Q: What does HSE06 give for WSr4O7 [P21]?
A: The calculated Eg^dir is 4.41 eV, the mass density is 5.74 g/cm3 and the formation energy ΔEcp relative to the most competing phases is 30 meV per atom.

Task: estimate the r2SCAN result for Pb2Hf3C2 [R-3m].
Answer: magnetic moment 0.00 Bohr magnetons per atom